crystal & space group & case & method & remark & result \\
\hline
BaPt$_2$P & I4$_1$/amd & Te$_{P}$ defect, 1 in 8 & r2SCAN & - & lattice constant a 5.248 Å; lattice constant c 15.50 Å; mean distance from the doped site to its 4 nearest neighbours 2.640 Å; change in volume per atom 1.969 % \\
iridium oxide & P4$_2$/mnm & Ti$_{Ir}$ defect, 1 in 8 & LDA & - & density of states within about 0.4 eV of the Fermi level 0.425 states/eV per atom \\
TaFePt$_{14}$ & P4/mmm & - & HSE06 & - & largest spin moment on one atom 3.830 μB \\
Hf$_5$C$_4$N & Immm & - & PBEsol & without LO-TO splitting & highest zone-center phonon 646 cm⁻¹ \\